Task: estimate the PBEsol result for Fe8Co2GaSn (space group I4/mmm) (remark: without LO-TO splitting).
Answer: top optical phonon 291 cm⁻¹

Task: estimate the rVV10 result for Mo2SnS6 (space group P-3m1) (remark: without LO-TO splitting).
Answer: top optical phonon 374 cm⁻¹

Q: What does r²SCAN give for L12 CrPd3 (+6.75% [110]/[001] shear strain) (remark: not the ground state; without LO-TO splitting)?
A: The top optical phonon is 237 cm⁻¹.

Task: estimate the HSEsol result for Ir7In (space group Fm-3m) (remark: without LO-TO splitting).
Answer: top optical phonon 243 cm⁻¹